Simulation summary

Crystal, Space group, Case, Functional, Remark, Isotropic ⁶⁹Ga hyperfine coupling a [MHz], Axial ⁶⁹Ga hyperfine coupling b (A∥ = a + 2b) [MHz]
GaN, -, "Be–Fe complex (BeGa–FeGa), charge 0, spin 3, about C1 symmetry, nucleus: Ga with 4 N at 1.93 to 1.95 Å, 3.16 Å from the atom with the most spin", PBEsol on HSE06 geometries, a state with opposed spins is lower; not HSE06's ground state; not a gapped ground state in this method; the isotropic part lacks core polarization, -4.66, 0.84
β-Ga2O3, C2/m, "Ca–H complex (Ca_Ga–H_i), charge +1, spin 1/2, on the Ga site with 6 O at a mean 2.00 Å, about C1 symmetry, nucleus: Ga with 6 O at 1.94 to 2.07 Å, 2.07 Å from the atom with the most spin", HSE06 hybrid DFT, the isotropic part lacks core polarization, -43.0, -0.52